Simulation summary

crystal; space group; system; method; remark; result
rhombohedral BaTiO3; R3m; vanadium (V, which isn't a vacancy) on Ti's site; DD-RSH-CAM; "a further charge may be stable; this method missed its lab check"; highest stable charge state 1 e
MgZnSe2; P-4m2; interstitial N, an ordered alloy; hybrid DFT (HSE06); "a lower state may be missing; this method missed its lab check"; "highest stable charge state 1 e; minimum stable charge q_min -1 e"
ordered In0.25Al0.75P; P-43m, #215; Be substitutional on In, chemically ordered alloy; r2SCAN with HSE06 band edges; this method missed its lab check; "highest stable charge state 0.00 e; minimum stable charge q_min -1 e"
ordered Ga0.875Al0.125As; F-43m, #216; Be substitutional on Ga, alloy with ordered site occupancy, 4a crystallographic site with 4 adjacent arsenic atoms, 2.46 Å away on average; hybrid DFT (HSE06); not checked against measurements; "highest stable charge state 0.00 e; minimum stable charge q_min -1 e"
orthorhombic Sb2Se3; Pnma; interstitial Pd; hybrid DFT (HSE06); "a lower state may be missing; a charge may not be stable; a further charge may be stable; this method missed its lab check"; highest stable charge state 4 e
ordered GeSe0.75S0.25; P-1, #2; Mg interstitial defect, chemically ordered alloy; r2SCAN+rVV10 with HSE06 band edges; "a further charge may be stable; a lower state may be missing"; highest stable charge state 2 e
trigonal Te; P3121; interstitial Co; r2SCAN+rVV10 with HSE06 band edges; "a lower state may be missing; this method missed its lab check"; "highest stable charge state 1 e; minimum stable charge q_min 0.00 e"
bromellite (beryllia); -; Ir substitutional on Be; hybrid DFT (HSE06); a further charge may be stable; "highest stable charge state 3 e; minimum stable charge q_min -5 e"
ordered Hf0.5Zr0.5O2; P-1, #2; Cu substitutional on Hf, chemically ordered alloy; hybrid DFT (HSE06); "a further charge may be stable; this method missed its lab check"; highest stable charge state 1 e
BiSbTe3; P2/m, #10; W substitutional on Bi, chemically ordered alloy; hybrid DFT (HSE06); "a charge may not be stable; this method missed its lab check"; highest stable charge state 2 e
alpha-bismuth(III) selenide; -; Si substitutional on Bi; DD-RSH-CAM; this method missed its lab check; "highest stable charge state 1 e; minimum stable charge q_min 0.00 e"
ordered Mg0.5Zn0.5O; Pmc21, #26; In substitutional on Zn, chemically ordered alloy; hybrid DFT (HSE06); "a lower state may be missing; a further charge may be stable; this method missed its lab check"; "highest stable charge state 1 e; minimum stable charge q_min 0.00 e"
ordered ZnSe0.25S0.75; P-43m, #215; Ru interstitial defect, chemically ordered alloy; DD-RSH-CAM; "a lower state may be missing; this method missed its lab check"; "highest stable charge state 2 e; minimum stable charge q_min 0.00 e"
GaP (gallium(III) phosphide); -; Cd substitutional on Ga; hybrid DFT (HSE06); not checked against measurements; "highest stable charge state 0.00 e; minimum stable charge q_min -1 e"